Calculated properties

formula & space group & system & method & result \\
\hline
CdHg$_{2}$Te$_{3}$ & I$\bar{4}$m2 & Ag substituting for Hg, 1-in-10 replacement & r²SCAN & lattice parameter along the a axis 4.633 Å; cell length c 19.58 Å; ⟨d$_{NN}$⟩ (dopant site, 4-fold coordination) 2.768 Å; change in average atomic volume -1.197 % \\
MgYAg$_{6}$ & C2/m & - & GGA-PBEsol & bulk modulus B$_{0}$ 94 GPa \\